Crystal	Space group	Case	Theory	Result	experiment
Ti2Sn2S5Se3	P3m1	on the lattice of Hf2Sn2S5Se3	HSE06+D3	theoretical min. direct gap 1.087 eV	-
C6H6BIO2	P-1	-	HSE06+D3	theoretical min. direct gap 4.463 eV	-
GaSbO<sub>4</sub>	#12	+0.75% shear strain between [010] and [001]	GW (G₀W₀@r²SCAN)	theoretical min. direct gap 3.925 eV	-
K<sub>3</sub>In<sub>2</sub>Br<sub>5</sub>	#139	-2.4% biaxial strain in the (100) plane	evGW@r²SCAN	theoretical min. direct gap 3.359 eV	-
thortveitite-type Mg<sub>2</sub>As<sub>2</sub>O<sub>7</sub>	-	+2% uniaxial strain along [010]	PBEsol0	theoretical min. direct gap 5.995 eV; median optical transition energy E<sub>med</sub> 13.27 eV	-
C<sub>28</sub>H<sub>30</sub>O<sub>2</sub>S<sub>2</sub>	#2	at 1.5 GPa	DD-PBE0	theoretical min. direct gap 2.288 eV	-
SeO2	P1	-	DD-r²SCANH	theoretical min. direct gap 5.837 eV	-
Ba<sub>5</sub>MgTe<sub>5</sub>S	#8	-	r²SCANh	theoretical min. direct gap 2.738 eV	-
LiNbO3-type LiTaO<sub>3</sub>	-	+2.25% shear strain between [0001] and [11-20]	HSE06 hybrid DFT	theoretical min. direct gap 5.319 eV; strain energy per atom 1.653 meV atom⁻¹; shear stress 2.244 GPa	unstrained LiTaO3 (R3c): smallest direct gap 4.9 eV (298 K)
La<sub>2</sub>TiGeO<sub>7</sub>	#36	+4.5% shear strain between [001] and [100]	DFT-LDA	theoretical min. direct gap 2.527 eV	-
LaNa<sub>2</sub>BiS<sub>4</sub>	#2	-3% uniaxial strain along [001]	HSE06 hybrid DFT	theoretical min. direct gap 3.425 eV	-
BaRuN<sub>3</sub>	#12	-	AM05	theoretical min. direct gap 0.186 eV	-
Rb<sub>2</sub>KCu<sub>3</sub>P<sub>2</sub>	#166	-	HSE06 hybrid DFT	theoretical min. direct gap 2.133 eV; median optical transition energy E<sub>med</sub> 4.693 eV	-
rock-salt NaF	Fm-3m	-	HSE06@PBE	theoretical min. direct gap 8.512 eV	band gap 11.5 eV (approximate)
C<sub>2</sub>Br<sub>3</sub>N	#36	at 3 GPa	HISS	theoretical min. direct gap 4.504 eV; orientationally averaged effective hole mass (harmonic average) 1.181 mₑ	-
ordered Sn<sub>0.25</sub>Si<sub>0.75</sub>O<sub>2</sub>	#65	-	GW (G₀W₀@r²SCAN)	theoretical min. direct gap 6.181 eV	-